Computed values

GaP, O_P–O_P, charge +2, atom: Ga with 2 O at 1.98 Å and 2 P at 2.43 Å, 2.0 Å from the defect by PBEsol ΔSCF on r2SCAN geometries (remark: such values missed their lab check, which had only other elements; one k-point can split like atoms by about 0.3 eV) -> binding-energy shift of the Ga 2p photoemission peak from its position in the defect-free material 1.17 eV
NiAl (Pm-3m), interstitial I, most stable site, I taken from HI with release of H2 by PBEsol on rescaled r2SCAN geometries (remark: not checked against measurements; the lowest interstitial has a host atom off its site, which may take a high barrier to reach; the small cell strains the interstitial, raising its energy) -> solution energy without ZPE correction 8.93 eV, energy of solution corrected for zero-point vibrations using r2SCAN frequencies 8.94 eV
N vacancy near the interface of Si3N4 on polar GaN surfaces, 3.7 Å from the N-face GaN (000-1) interface (interface 2) into the amorphous Si3N4, bonded to 3 Si by HSE06 (remark: one site in one model; includes a wider rearrangement of the stack; not converged with the cell's size; this method missed its lab check) -> defect transition level (+3/+2) above EV of GaN 1.09 eV, EC − Et (+3/+2, GaN) 2.12 eV, +3/+2 trap level above the valence band edge of amorphous Si3N4 0.70 eV, EC − Et (+3/+2, a-Si3N4) 3.74 eV, defect transition level (+2/+1) above EV of GaN 1.11 eV, EC − Et (+2/+1, GaN) 2.10 eV
gaseous As(OMe)2, name: dimethoxoarsenic by binary-encounter-Bethe (BEB) theory on G0W0 levels//ωB97X-D3(BJ) (remark: this method missed its lab check) -> peak electron-impact TICS 13.4 Å²
amorphous GeSe, one H2 molecule by r2SCAN on r2SCAN+rVV10 geometries (remark: not checked against measurements; a learned potential made the glass) -> ΔE_sol (free gas → lowest-energy site, negative if exothermic, median over 5 cells) 0.09 eV
monoclinic HfO2 (P21/c), N on O's site next to Zr on Hf's site, charge 0, spin 1/2, on the O site with 3 Hf at a mean 2.08 Å, about C1 symmetry, nucleus: O with 3 Hf at 2.04 to 2.14 Å, 2.8 Å from the atom with the most spin by HSE06 (remark: this charge is never the stable one) -> site-projected net spin of p character (PAW sphere) 0.025 electrons
CH2OH/Ir(111) with 1.9 EtCp nm⁻² preadsorbed, surface cell area 1.61 nm² by rev-vdW-DF2 -> net atoms-in-molecules (AIM) charge of the adsorbate -0.16 e, adsorption-induced work function change 0.03 eV, upper end of the adsorbate's harmonic vibrational spectrum 3354 cm-1
reaction MoBr4* → MoBr3* + Br* on Si-terminated tetragonal MoSi2(112) precovered with 4.0 N(CH3)2 per nm², surface cell area 1.24 nm² by harmonic transition-state theory on r2SCAN+rVV10//rev-vdW-DF2 (remark: the same calculation in rev-vdW-DF2 missed its lab check on clean surfaces' barriers; an adsorbed state may be short-lived; the surface itself rearranges; the layer rearranges into a higher form than its reference, and a lower one may exist; the path may rise further; only an estimate, as no saddle converged; may be too fast, as any rise to the separated fragments isn't counted) -> log10 k_fwd (s⁻¹) at 200 °C -0.5, log10 k_fwd (s⁻¹) at 300 °C 1.3, log10 k_fwd (s⁻¹) at 400 °C 2.5
4H-CSi, V_Si–B_C, Si at the h site, C at the k site, total moment 1 μB for q = 0 and 2 μB for q = -1, metastable geometry for q = 0 by HISS (remark: the same atoms are lower as another defect; may be a broken-symmetry spin state; such values missed their lab check) -> vertical emission energy for radiative electron capture at charge state 0 1.85 eV, optical ionization energy (vertical) for electron detrapping from charge -1 2.46 eV, Eem^vert (h⁺ capture, initial q = -1) 1.22 eV, vertical excitation energy from the VBM to the defect level, initial charge state 0 1.84 eV
solid Nd(C12H22NO2)3 (C12H22NO2 has SMILES CCC(C=C([O-])C(C)(C)C)=NCCOC), molecular solid crystallizing in P-1, primitive cell containing 2 formula units by rev-vdW-DF2 (remark: this method missed its lab check on differences between like compounds; probably too high, as the crystal has no thermal expansion or disorder) -> entropy of sublimation at 298 K and 1 bar 283 J/(mol K)
BSG dielectric containing four boron atoms per 15 silicon atoms (represented by Si30B8O72), reaction B-O + HCl → B-Cl + H-O of one molecule with one B-O bond, local environment of one typical 1.36 Å bond: 3 O around the attacked B, 1 B and 1 Si around the departing O, with a 149° bond angle at the latter by r2SCAN+rVV10 (remark: this method missed its lab check on reaction energies; the glass is a bond-switching model; the attacked bond doesn't fully break) -> reaction Gibbs energy at 25 °C and 1 bar partial pressure of each gas 1.01 eV, reaction Gibbs energy at 400 °C and 1 bar partial pressure of each gas 1.56 eV, reaction Gibbs energy at 900 °C and 1 bar partial pressure of each gas 2.27 eV
ZrN (Fm-3m), B trapped at a vacancy of N, B next to 6 Zr, including the vacancy's formation, B taken from B2H6 with release of H2, removed N referred to the pure element by r2SCAN+rVV10 on rescaled r2SCAN geometries (remark: not checked against measurements) -> solution energy without ZPE correction 2.42 eV, energy of solution corrected for zero-point vibrations using r2SCAN frequencies 2.10 eV
the reaction SiHCl3* → SiCl3* + H* on Si-terminated Mo3Si(110) precovered with 11.8 N per nm², 1.35 nm² cell by RPBE//rev-vdW-DF2 (remark: the layer has a lower arrangement that the search missed; the surface itself rearranges; counts from the reactant's rearranged layer; may include a further rebuilding of the surface) -> transition-state energy relative to the gas-phase reactant 0.82 eV
reaction HCOOH* → HCO* + OH* on Rh(211) precovered with 1.7 hfac per nm², 1.78 nm² cell, hfac: hexafluoroacetylacetonate by r2SCAN+rVV10//rev-vdW-DF2 (remark: not checked against measurements; the layer has a lower arrangement that the search missed; the search may have missed a lower arrangement of the layer; the slab's lower magnetic state isn't used) -> energy change of the surface reaction, each species adsorbed on its own -0.50 eV
ZrSiO4 (I41/amd), Y on Zr's site next to a vacancy of O, charge 0, spin 1/2, about Cs symmetry, nucleus: O with 1 Si at 1.62 Å, 1 Zr at 2.12 Å and 1 Y at 2.34 Å, 3.53 Å from the atom with the most spin, mean of 2 alike by HSE06 (remark: this charge is never the stable one) -> ¹⁷O HFC principal value Aii (lowest in magnitude) -2.20 MHz, ¹⁷O A-tensor eigenvalue of intermediate magnitude -2.30 MHz, oxygen-17 hyperfine interaction tensor eigenvalue farthest from zero -7.56 MHz, core-polarization contribution to the ¹⁷O isotropic hyperfine coupling constant 1.24 MHz
gas-phase oxidative addition Rh(MeCp) + GeH4 → RhH(GeH3)(MeCp) by ωB97X-D3(BJ) (remark: a species has a lower, rearranged form; a species has a lower isomer) -> distance in the product between the formerly bonded Ge and H atoms 2.39 angstrom, residual Ge···H Mayer bond order in the product after cleavage of that bond 0.10, length of the newly formed Rh–Ge bond in the product 2.38 angstrom, Rh–Ge Mayer bond order in the product (new bond) 0.91, length of the newly formed Rh–H bond in the product 1.57 angstrom, Rh–H Mayer bond order in the product (new bond) 0.83
Si(110), with one H on each top Si atom, etch step (*Si)(*SiH)2SiH + H2O2(g) → (*Si)(*SiH)SiH(OH) + *SiH(OH) (H2O2 breaking the Si-Si chain bond), 1.25 nm² cell by r2SCAN+rVV10 -> new Si-O bond length in the product, shorter of two 1.65 angstrom, equilibrium length of the longer new Si-O bond in the product 1.67 angstrom
(001)-oriented monoclinic HfO2 on amorphous SiO2, Si atom (bonded to 5 O at 1.66 to 1.80 Å; 2.6 Å from the defect's centre; 0.5 Å into the amorphous SiO2 from the interface) at an O vacancy (charge +2; 2.0 Å into the amorphous SiO2 from the interface) in a stack by PBEsol ΔSCF on HSE06 geometries (remark: atoms' shifts narrowly missed their lab check; one small model of the interface; atoms move off their sites; the frozen core made Si's shifts 12% too large in test molecules) -> Si 2p chemical shift from the average binding energy in the bulk-like region of the amorphous SiO2 in the absence of the defect -0.05 eV, ΔE_init(Si 2p) relative to the mean binding energy inside defect-free a-SiO2 0.64 eV, core-hole relaxation contribution to the Si 2p chemical shift vs. the defect-free a-SiO2 interior average -0.69 eV
fluorine-terminated germanium (110) with one Ge-F bond per top-layer atom, etch step (*Ge)GeF3 + HF(g) → *GeH + GeF4(g) (HF breaking the last Ge-Ge back bond; once the site has reacted with 2 F2), 1.36 nm² surface cell by r2SCAN+rVV10 (remark: may include the relief of strain in an etched pit; other bonds change too) -> newly formed Ge–H bond distance in the product state 1.53 angstrom
hexagonal La2O3, Sr_La–Si_La, charge 0, C1 but nearly Cs symmetry, local vibrational mode: the 2nd highest of 4 by r²SCAN (remark: its lab check passed, but had no case like this) -> change in harmonic wavenumber when the defect's silicon-28 atom is replaced by silicon-30 -13.3 cm-1
tetragonal HfO2:Mg,Mo (P42/nmc, 6.25% Mg and 6.25% Mo relative to all cations), unstressed, disorder represented by a single Hf28Mg2Mo2O64 quasirandom cell by HSE06 (remark: not checked against measurements; the tetragonal cell is distorted, and is tetragonal only on average) -> calculated band-gap energy (counting any defect levels) 3.84 eV
Ge dangling bond with mixed back-bonding (two Si, one Ge) near SiO2-covered relaxed Si0.5Ge0.5(001), 0.9 Å into the Si0.5Ge0.5 from interface 1, total charge 0, reaction: Ge• + H2S → Ge-SH + H by LC-ωPBE + transition-state theory with a kT/h prefactor (remark: one path at one site in one model; the released atom ends up bonded, not free; r2SCAN's zero-point terms may not suit the hybrids; not checked against measurements) -> log10 kf (kf in s⁻¹, ZPE-corrected) at 125 °C -0.8, log10 kf (kf in s⁻¹, ZPE-corrected) at 400 °C 5.0, log10(k_reverse [s⁻¹]) at 125 °C, incl. ZPE 4.4, log10(k_reverse [s⁻¹]) at 400 °C, incl. ZPE 8.1
Ga2O3 (amorphous), Ga atom (bonded to 4 O; 2.42 Å from the defect) at interstitial H (charge -1; as a hydroxyl; nearest metals Ga at 2.4 Å, Ga at 2.4 Å, Ga at 2.5 Å, Ga at 3.0 Å and Ga at 3.2 Å) by HSE06 on r2SCAN geometries (remark: such values missed their lab check; a learned potential made the glass; metals trap two of the electrons) -> C_Q(⁷¹Ga) 19.6 MHz
single Sb adatom on the Ta(110) surface by RPBE (remark: not checked against measurements) -> E_ads (vs. isolated atom, negative = bound) -4.058 eV
H_i near the SiO2/Al0.25Ga0.75N interface, both polar faces of Al0.25Ga0.75N, 2.4 Å into the amorphous SiO2 from interface 1, the metal face, (0001), of Al0.25Ga0.75N against SiO2, bonded to 1 O at charge +1, bonded to 1 Al + 1 Si at charge -1 by HSE06 (remark: one site in one model; its depth differs with its charge; this method missed its lab check) -> defect transition level (+1/-1) above EV of Al0.25Ga0.75N 2.82 eV, EC − Et (+1/-1, Al0.25Ga0.75N) 0.90 eV, +1/-1 trap level above the valence band edge of amorphous SiO2 3.83 eV, EC − Et (+1/-1, a-SiO2) 3.65 eV
clean GaAs(001)-β2(2×4), reaction Si2H6(g) → SiH3* + SiH3* (dissociative adsorption; SiH3 goes to the Ga atom and SiH3 to the As atom) at a threefold atom at the trench's edge and the dimer atom that it bears (bare Ga and bare As), 2.55 nm² cell by rev-vdW-DF2//r2SCAN+rVV10 (remark: r2SCAN+rVV10 missed its lab check on barriers) -> barrier height referenced to the adsorbed state 1.46 eV, apparent activation energy (TS relative to the separated reactants) 0.96 eV, reverse activation energy 1.89 eV, maximum uphill energy along the reaction pathway, from any state to any later one 1.46 eV
amorphous In-Ga mixed oxide with a molar In-to-Ga ratio of 1:5, O atom (bonded to 3 Ga; 2.08 Å from the defect) at an O vacancy (charge +2; the missing O was bonded to 1 In and 2 Ga; nearest metals Ga at 1.9 Å, In at 2.2 Å, Ga at 2.3 Å, Ga at 3.2 Å and Ga at 3.3 Å) by r²SCAN (remark: such values missed their lab check; a learned potential made the glass) -> NQCC C_Q for ¹⁷O 5.99 MHz, electric field gradient asymmetry parameter 0.07
ordered Mg0.75Cd0.25Te (No. 215), point defect Hf_Mg, atomically ordered alloy by r2SCAN+rVV10 (remark: the spin is unsure) -> unpaired electron count at charge +2 0.0, unpaired electron count at charge +1 1, unpaired electron count at charge -1 1, on-site magnetic moment of Hf in the +1 charge state, integrated over the PAW sphere 0.61 Bohr magnetons, on-site magnetic moment of Hf in the -1 charge state, integrated over the PAW sphere 0.62 Bohr magnetons
Hf (P63/mmc), Y on Hf's site by optB86b-vdW on r2SCAN geometries (remark: not checked against measurements) -> solution energy of Y relative to bulk Y 0.38 eV
cubic rocksalt (B1) AlN with magnesium and molybdenum substituting 6.25% and 2.08% of the cations, respectively, unstressed, disorder represented by a single Al44Mg3MoN48 quasirandom cell by r2SCAN+rVV10 -> volume per cation site 16.72 Å3
aqueous cleavage of the Si-H bond of Si(OH)-H on an edge of a ten-atom cage cut from silicon and capped with H, as on a (100) face (a cluster model of silicon) by HF2⁻ with NH4⁺, extra explicit H2O: 3, etchant: 1 mol/L, preassociated, pathway: direct, no adduct by ωB97M-V/C-PCM//B3LYP-D4 (remark: this method missed its lab check) -> relative Gibbs energy of the pre-reactive complex (25 °C, separated reactants as zero) 25.7 kJ/mol, G(TS) − ΣG(isolated reactants) at 25 °C for Si–F formation and Si–H scission with transfer of 2 H 105.7 kJ/mol, ΔG of the product complex vs. separated reactants (25 °C) -60.1 kJ/mol
In-Ga-Zn oxide (amorphous, 1:3:6 metal atomic ratio), O atom (bonded to 2 Ga and 1 Zn; 3.84 Å from the defect) at interstitial H (charge +1; as a hydroxyl; nearest metals Zn at 2.3 Å, Zn at 2.4 Å, Zn at 2.8 Å, Zn at 2.9 Å and In at 2.9 Å) by HSE06 on r2SCAN geometries (remark: such values missed their lab check; a learned potential made the glass) -> NQCC C_Q for ¹⁷O 5.24 MHz